Simulation summary

| Crystal | Space group | Functional | Result |
|---|---|---|---|
| orthorhombic NbFeAl | Amm2 | DFT (r2SCAN) | Nb 4d partial density of states at the Fermi level per eV per Nb atom 0.81; Fe 3d partial density of states at the Fermi level per eV per Fe atom 0.60; Al 3p partial density of states at the Fermi level per eV per Al atom 0.14 |
| tetragonal BaAg5In | I-4m2 | DFT (r2SCAN) | Ba 5d partial density of states at the Fermi level per eV per Ba atom 0.67; Ag 4d partial density of states at the Fermi level per eV per Ag atom 0.034; In 5s partial density of states at the Fermi level per eV per In atom 0.088; In 5p partial density of states at the Fermi level per eV per In atom 0.42 |
| trigonal SrCu2AgSb2 | P-3m1 | DFT (r2SCAN) | Sr 4d partial density of states at the Fermi level per eV per Sr atom 0.34; Cu 3d partial density of states at the Fermi level per eV per Cu atom 0.23; Ag 4d partial density of states at the Fermi level per eV per Ag atom 0.13; Sb 5s partial density of states at the Fermi level per eV per Sb atom 0.017; Sb 5p partial density of states at the Fermi level per eV per Sb atom 0.88 |
| monoclinic TiRhCu | C2/c | DFT (r2SCAN) | Ti 3d partial density of states at the Fermi level per eV per Ti atom 0.66; Rh 4d partial density of states at the Fermi level per eV per Rh atom 0.18; Cu 3d partial density of states at the Fermi level per eV per Cu atom 0.069 |
| tetragonal La5Pd2In19 | P4/mmm | DFT (r2SCAN) | La 5d partial density of states at the Fermi level per eV per La atom 0.52; La 4f partial density of states at the Fermi level per eV per La atom 0.14; Pd 4d partial density of states at the Fermi level per eV per Pd atom 0.19; In 5s partial density of states at the Fermi level per eV per In atom 0.081; In 5p partial density of states at the Fermi level per eV per In atom 0.28 |
| monoclinic AgAu3Ga2 | C2/c | DFT (r2SCAN) | Ag 4d partial density of states at the Fermi level per eV per Ag atom 0.048; Au 5d partial density of states at the Fermi level per eV per Au atom 0.079; Ga 4s partial density of states at the Fermi level per eV per Ga atom 0.092; Ga 4p partial density of states at the Fermi level per eV per Ga atom 0.36 |
| monoclinic RhPd6Ag | C2/m | DFT (r2SCAN) | Rh 4d partial density of states at the Fermi level per eV per Rh atom 1.58; Pd 4d partial density of states at the Fermi level per eV per Pd atom 0.91; Ag 4d partial density of states at the Fermi level per eV per Ag atom 0.13 |
| orthorhombic Mg3Pd2Al9 | Immm | DFT (r2SCAN) | Pd 4d partial density of states at the Fermi level per eV per Pd atom 0.14; Al 3p partial density of states at the Fermi level per eV per Al atom 0.28 |
| orthorhombic Mn3Pt4Cu | Pmmm | DFT (r2SCAN) | Mn 3d partial density of states at the Fermi level per eV per Mn atom 0.11; Pt 5d partial density of states at the Fermi level per eV per Pt atom 0.20; Cu 3d partial density of states at the Fermi level per eV per Cu atom 0.12 |
| orthorhombic SrAg | Pnma | DFT (r2SCAN) | Sr 4d partial density of states at the Fermi level per eV per Sr atom 0.66; Ag 4d partial density of states at the Fermi level per eV per Ag atom 0.027 |
| tetragonal Zr4CoZn3 | P4/mmm | DFT (r2SCAN) | Zr 4d partial density of states at the Fermi level per eV per Zr atom 0.73; Co 3d partial density of states at the Fermi level per eV per Co atom 0.23; Zn 3d partial density of states at the Fermi level per eV per Zn atom 0.009 |
| SrCaIr2 | Amm2 | DFT (r2SCAN) | Sr 4d partial density of states at the Fermi level per eV per Sr atom 0.24; Ca 3d partial density of states at the Fermi level per eV per Ca atom 0.16; Ir 5d partial density of states at the Fermi level per eV per Ir atom 0.46 |